Computed values

crystal & symmetry & case & functional & remark & result \\
\hline
LaNiPdSb2 & #129 & Vac_Ni[0], supercell size: 30 atoms, reference: pure elements & vdW-DF2 & doubtful: it includes the strain energy of another functional's geometry & defect formation energy 0.02 eV \\
(1 0 0) Fe4Ni5Pd4 surface & #87 & 9.4 Å thick layer & r2SCAN & - & net moment 1.37 μB/atom \\
(1 0 0) Pd2Si2Sr surface & #139 & 10.7 Å thick layer & BLYP & doubtful: it includes the strain energy of another functional's geometry & surface energy 0.64 J/m2 \\
AlInS3 & #194 & Vac_In[0], 30-atom supercell & revTPSS & doubtful: the moment doesn't fit the electron count, so bands are partly filled on this k-mesh & net spin moment of the cell 2.21 μB; largest spin moment on one atom 0.277 μB \\
Sc5Bi4Se & I4/mmm & (100) surface, 8.3 Å film & r2SCAN & - & work function 3.83 eV \\
C2Mo3N2Ti & #156 & P_C (next to 3 Mo and 3 Ti), 1 of 8 replaced & BEEF-vdW & doubtful: it includes the strain energy of another functional's geometry & substitution energy 0.24 eV \\
MgScZn3 & P21/m & neutral Sc vacancy, 40-atom cell & r2SCAN & - & density of states within about 0.4 eV of the Fermi level 0.467 states/eV per atom \\
hexagonal vanadium diboride & - & W_V, 1 of 8 replaced & BEEF-vdW & - & substitution energy 1.78 eV \\
Mg3Sc2SiO8 & Cm & - & r2SCAN & - & volume 10.9 Å³/atom \\
Ba4O3 & #215 & As_O, 1 of 12 replaced & r2SCAN & - & theoretical gap between filled and empty levels 0.000 eV \\
Nb2Pt3 & Immm & (001) surface, 14.2 Å film & PET-MAD-S 1.6 (machine-learned potential) & - & surface energy 2.34 J/m2 \\
CoAsS & Pca21 & (010) surface, 16.5 Å film & r2SCAN & - & ionization energy 5.07 eV \\